Computed values

r2SCAN meta-GGA gives Zr2TiGa [P4/mmm] an average Zr Bader charge of 0.60 e, an average Ti Bader charge of 0.40 e and an average Ga Bader charge of -1.60 e.
r2SCAN+rVV10 shifted to the HSE06 gap gives Ca$_2$Rb$_2$SbP [P4mm, No. 99] a refractive index at 589 nm (E ⊥ c) of 2.76 and a n$_c$(589 nm) of 2.80.
r2SCAN meta-GGA gives LaNiPdAl [P-3m1] a resistivity–mean free path product along the worst axis of 21.4 ×10⁻¹⁶ Ω m².
r2SCAN meta-GGA gives SnCu$_2$Na$_2$S$_4$ [C2/m, No. 12] a Cu quadrupolar coupling constant C$_Q$ (absolute value) of 11.3 MHz, a position of the highest-frequency peak in the copper NQR spectrum of 5.71 MHz, a tin electric field gradient (V$_{zz}$) of -2.79 ×10²¹ V/m² and a (V$_{xx}$ − V$_{yy}$)/V$_{zz}$ at the Sn site of 0.38.
HSE06 hybrid DFT gives C$_8$H$_3$BrO$_4$Zn [P2$_1$/c, No. 14] a calculated smallest direct band-gap energy E$_g$,dir of 4.26 eV and a calculated band gap with SOC of 4.20 eV.
r2SCAN meta-GGA predicts that HfZr2NiPd3As4 [Pm] has a Ni quadrupolar coupling constant C$_Q$ (absolute value) of 16.7 MHz and a position of the highest-frequency peak in the nickel NQR spectrum of 8.43 MHz.
r2SCAN + spin-orbit coupling gives RhBa$_6$As$_2$Cl$_3$ [C2/m, No. 12] a r2SCAN-calculated gap including spin-orbit effects of 1.76 eV.
r2SCAN meta-GGA predicts that SrRh2Al5 [Immm] has a R at λ = 450 nm of 47 %, a R at λ = 550 nm of 55 %, a R at λ = 633 nm of 63 % and a R at λ = 650 nm of 66 %.
HSE06 hybrid DFT gives BiCa$_3$N [P6$_3$/mmc, No. 194] a calculated smallest direct band-gap energy E$_g$,dir of 0.93 eV, a calculated band gap with SOC of 0.62 eV and a calculated minimum vertical band gap in the presence of SOC of 0.62 eV.
r2SCAN+rVV10 gives Ta$_2$S [P4/nmm, No. 129] a mean Ta Bader volume of 15.9 Å3 and a mean S Bader volume of 19.0 Å3.
r2SCAN meta-GGA gives LiBiB$_2$O$_6$ [R-3, No. 148] a m$_e$* in the ab plane of 0.85 mₑ and an electron effective mass m$_e$* along the c direction of 49 mₑ.
r2SCAN+rVV10 gives Bi$_2$Ba$_4$As [C2/m, No. 12] a mean Ba Bader volume of 31.8 Å3, a mean Bi Bader volume of 56.2 Å3 and a mean As Bader volume of 44.7 Å3.
HSE06 hybrid DFT predicts that ScCeRb$_2$S$_4$ [P2/m, No. 10] has a calculated VBM–CBM gap of 2.55 eV.
r2SCAN meta-GGA gives Ga$_5$RhY$_3$ [P-62m, No. 189] a compression modulus of 94 GPa.
r2SCAN meta-GGA predicts that Pt$_4$Ni$_4$Co$_3$ [Immm, No. 71] has a size of the spin moment per cobalt atom with spin-orbit interaction included of 2.10 μ_B, a size of the spin moment per nickel atom with spin-orbit interaction included of 0.84 μ_B, a size of the spin moment per platinum atom with spin-orbit interaction included of 0.37 μ_B and a total spin moment M$_{spin}$ with spin–orbit coupling (SOC) of 10.42 μB per formula unit.
r2SCAN meta-GGA predicts that Ga$_2$PtPd$_2$Rh [Pmc2$_1$, No. 26] has a Rh 4d partial density of states at the Fermi level per eV per Rh atom of 0.72, a Pd 4d partial density of states at the Fermi level per eV per Pd atom of 0.27, a Pt 5d partial density of states at the Fermi level per eV per Pt atom of 0.27, a Ga 4s partial density of states at the Fermi level per eV per Ga atom of 0.060 and a Ga 4p partial density of states at the Fermi level per eV per Ga atom of 0.22.